First-principles data

We ran PBEsol at r2SCAN's lattice on the Hf_{Si}–B_{Si} complex in β-Si₃N₄ (charge state -1, C1 symmetry, close to Cs) and found that its smallest bond length r(B–N) at the defect centre is 1.522 Å.